First-principles data

DD-r²SCAN run on wurtzite aluminum nitride [P63mc], H–Ge defect pair (H_i–Ge_Al), in its lowest form at each charge (remark: not checked against measurements) finished: defect relaxation volume for q = 0 = 3.6 Å3, strain derivative of the formation energy in charge state 0 under tensile biaxial strain in the (001) plane = -4 meV/%, rate of change of the formation energy with uniaxial-stress tensile strain along [100], q = 0, lowest value over orientations = -4 meV/%, dE_f/dε for uniaxial stress ∥ [100] (ε > 0 in tension, q = 0, max. over orientations) = 0 meV/%
transition-state theory on CCSD(T)//PBE0-D3(BJ) run on gas-phase reaction As(NMe2)3 → AsH(NMe2)2 + MeN=CH2 (remark: not checked against measurements) finished: log10 of the first-order rate coefficient at the high-pressure limit, in s⁻¹, at 200 °C = -22.0, log10 of the first-order rate coefficient at the high-pressure limit, in s⁻¹, at 300 °C = -15.8, log10 of the first-order rate coefficient at the high-pressure limit, in s⁻¹, at 400 °C = -11.4
HSE06 on r²SCAN geometries run on amorphous In-Ga-Zn-O (In:Ga:Zn = 4:2:3), In atom (bonded to 5 O; to 6 O without the defect; 2.40 Å from the defect) at an O vacancy (charge 0; the missing O was bonded to 2 In and 2 Ga; nearest metals Ga at 1.5 Å, Ga at 1.9 Å, In at 2.4 Å, In at 2.5 Å and Zn at 3.5 Å) (remark: such values missed their lab check, which had only other elements; a learned potential made the glass; it may ionize in a larger cell) finished: ¹¹⁵In C_Q = -151 MHz
HSE06 ΔSCF on r²SCAN+rVV10 geometries run on bare Si(100) slab with p(2×2) dimer buckling, O atom (bonded to C, and to Si of the surface) of intact adsorbed HCHO, coverage 0.85 per nm² (remark: not checked against measurements) finished: O 1s core-electron binding energy shift (ΔCEBE) relative to O bound to C in an isolated HCHO molecule = -3.29 eV
PBE0-D3(BJ) run on gaseous Cu(EtCp) finished: μ = 2.14 D, E_HOMO = -5.46 eV, computed E_gap (HOMO-LUMO) = 3.35 eV, zero-point correction = 364.2 kJ/mol, S°(298 K) = 381 J/(mol K), harmonic IR peak position of the most intense band = 768 cm^-1
r2SCAN meta-GGA run on tetragonal ordered Ge0.25Si0.75 [P-4m2], Mn interstitial (Mn_i), an ordered alloy finished: closest manganese–silicon distance, charge state +2 = 2.47 Å, closest manganese–silicon distance, charge state +1 = 2.45 Å, closest manganese–silicon distance, charge state 0 = 2.41 Å
PBEsol ΔSCF on r²SCAN+rVV10 geometries run on hydroxylated MgO(111), with 13.1 bridging OH per nm², O atom (in HMgO; bonded to H and Mg) of the adsorbed product of the step O-Mg(C5H5)* + H2O → O-Mg(OH)* + CpH (earlier: MgCp2 binds at O-H and loses Cp as CpH), coverage 1.09 per nm² (remark: its lab check passed, but had no case like this; the product may have lower forms) finished: BE(O 1s) relative to E_vac of the surface prior to adsorption (single-line experimental calibration) = 533.64 eV, O 1s chemical shift referenced to the substrate's own O 1s line = 1.28 eV
r2SCAN meta-GGA run on aluminum at the [1-10] tilt Σ11 (113) symmetric coincidence-site-lattice grain boundary in FCC Rh, substituting on the most compressed Rh site, one solute atom per 0.84 nm² (remark: this method missed its lab check) finished: segregation energy relative to a substitutional site in bulk Rh (negative = favorable segregation) = 0.00 eV
ωB97M-V//ωB97X-D3(BJ) run on gas-phase dissociative electron attachment e⁻ + BCl(OEt) → B(OEt) + Cl⁻ (remark: not checked against measurements) finished: 0 K thermochemical threshold energy = -0.54 eV
rev-vdW-DF2 run on the reaction Al(C2H5)(EtCp)* → Al(C2H5)* + (EtCp)* on Al/Ir-terminated IrAl(110) (remark: this method missed its lab check) finished: forward activation barrier from the adsorbed reactant = 0.40 eV
PBEsol on HSE06 geometries run on hexagonal gallium nitride, nitrogen–gallium divacancy (Vac_N–Vac_Ga), charge +1, spin 1/2, about C1 symmetry, nucleus: N with 4 Ga at 1.94 to 1.96 Å, 2.98 Å from the atom with the most spin finished: a_iso(¹⁴N) = 3.17 MHz, ¹⁴N anisotropic hyperfine constant b (A∥ = a + 2b) = 2.07 MHz, e²Qq/h (¹⁴N) = 0.07 MHz, atomic spin population (Voronoi partitioning) = 0.039 electrons
r²SCAN (VASP) run on cubic germanium [Fd-3m], Sb_Ge at the (111) extrinsic stacking fault, charge +1 finished: QTAIM charge of Sb in the site adjacent to the fault plane = 0.0 e, closest antimony–germanium contact at the position nearest the plane of the fault = 2.627 Å, Sb off-site displacement (site nearest the fault plane) = 0.00 Å, Bader charge on Sb in the bulk-like region far from the fault = 0.0 e, smallest antimony–germanium separation well away from the fault = 2.634 Å, Sb off-site displacement (far from the fault plane) = 0.00 Å
BEEF-vdW on rev-vdW-DF2 geometries run on uncoated Cu2O(111) substrate, ordered monolayer of the thiol C7H8S (R-SH → RS* + H*, R = benzyl, H* on a surface anion), 3.23 molecules per nm², 1 per cell (remark: not checked against measurements; a non-stoichiometric surface may be more stable; includes a rearrangement of the surface) finished: average reaction energy per adsorbate (uncoated surface and gas as reference, negative = favourable) = -1.78 eV
LAK on r²SCAN geometries run on amorphous In-Ga-Zn-O (In:Ga:Zn = 2:2:1), O atom (bonded to 2 In and 2 Ga; 3.82 Å from the defect) at interstitial H (charge +1; as a hydroxyl; nearest metals In at 2.6 Å, In at 2.8 Å, In at 2.9 Å, In at 3.0 Å and Ga at 3.1 Å) (remark: such values missed their lab check; a learned potential made the glass) finished: ¹⁷O C_Q = -2.26 MHz
PW6B95-D3(BJ)//ωB97X-D3(BJ) run on gas-phase encounter complex of Si(OCH3)3(CH2CH2CH3) and Si(O)(OSiH3)3 leading to Si(OCH2)(OCH3)2(CH2CH2CH3) and Si(OH)(OSiH3)3, doublet; second reactant: a molecular model of a non-bridging oxygen, which is an Si-O radical; surface modeled: silica (remark: not checked against measurements) finished: H_rel (298 K, separated reactants as zero) = -53.3 kJ/mol
ωB97M-V//r²SCAN+rVV10 run on HBr* on bixbyite Y2O3(111) fluorinated with 3.1 bridging F per nm², coverage 0.52 per nm², reacted: split into Br (on Y) and H (on O), 1 Br-H bond opened (remark: not checked against measurements; other products may be lower) finished: adsorption energy of the reacted state relative to the gas-phase molecule (negative if exothermic) = -2.94 eV
rev-vdW-DF2 run on Hf(N(CH3)2) adsorbed on Si-terminated HfSi(210) (axes b < c < a) (remark: this method missed its lab check) finished: formation energy relative to Hf(s), CH4(g), NH3(g) and H2(g) = 1.38 eV
rev-vdW-DF2 in Quantum ESPRESSO on VASP's geometries run on an antiparallel bilayer of WSe2 in AbA BaB stacking, sites lettered from the bottom, anions in capitals (remark: not checked against measurements) finished: electrostatic potential difference (vacuum above minus vacuum below) = 0.0 mV
r²SCAN-D4//ωB97X-D3(BJ) run on gas-phase dissociative electron attachment e⁻ + SiMe(CF3) → SiMe + CF3⁻ (remark: not checked against measurements) finished: 0 K thermochemical threshold energy = 1.38 eV
a collision-limit estimate on ωB97M(2)//PBE0-D3(BJ) run on gas-phase reaction MgCp(OH) → MgCp + OH (remark: not checked against measurements) finished: log10 of an upper bound on the high-pressure rate constant in s⁻¹ at 200 °C = -32.5, log10 of an upper bound on the high-pressure rate constant in s⁻¹ at 300 °C = -24.0, log10 of an upper bound on the high-pressure rate constant in s⁻¹ at 400 °C = -18.0
ωB97M-V//r²SCAN+rVV10 with a CCSD(T) cluster correction run on β-Si3N4(0001) with 6.0 NH2 and 6.0 NH per nm², etch step (*N)2(*NH)Si(CF3) + H2O(g) → (*N)2Si(CF3)(OH) + *NH2 (H2O breaking the Si-N back bond (to *NH)), 1.50 nm² cell (remark: r2SCAN+rVV10 missed its lab check on barriers) finished: activation energy from the adsorbed state = 2.40 eV, energy of the TS referenced to the separated reactants = 1.96 eV, backward barrier from an intermediate = 0.73 eV
r²SCAN + dilute-defect thermodynamics with r²SCAN vibrations run on orthorhombic ZrAl [Cmcm], Zr_Al antisite paired with an Al interstitial, lowest such form found (remark: not checked against measurements; uses lower magnetic states in which it wasn't relaxed) finished: log10 of the equilibrium defect concentration per lattice site at 400 °C in the stoichiometric crystal = -25.5, log10 ceq (per lattice site) at 400 °C, Al-rich by 0.2 at.% = -29.2, log10 ceq (per lattice site) at 400 °C, Zr-rich by 0.2 at.% = -21.9
a mean-field microkinetic model on r²SCAN+rVV10//rev-vdW-DF2 (worse than guessing on published processes) run on thermal ALD of Ru on Ru(0001) from Ru(cod)(CO)3, then CH3OH, doses: 10 Pa for 2 s then 100 Pa for 10 s, with 5 s purges, cod: 1,5-cyclooctadiene (remark: this model missed its lab check; the model has no sink for the precursor's carbon, so any that stays limits growth; no growth of Ru, with solid C favoured; that may be false, as this functional puts deposition too far uphill) finished: net Ru deposition per ALD cycle at 100 °C = 0.00 atoms/nm², net Ru deposition per ALD cycle at 200 °C = 0.00 atoms/nm², net Ru deposition per ALD cycle at 300 °C = 0.00 atoms/nm², net Ru deposition per ALD cycle at 400 °C = 0.00 atoms/nm²
r²SCAN+rVV10 run on SiO2(101) surface in the α-cristobalite phase with a silanol number of 4.9 OH/nm² (single silanols), etch step (*O)2Si(OH)2 + H2O(g) → (*O)Si(OH)3 + *OH (H2O breaking the Si-O back bond; once the site has reacted with 1 H2O), 1.63 nm² cell finished: d(Si–O) of the new bond in the product = 1.62 Å, d(O–H) of the new bond in the product = 0.96 Å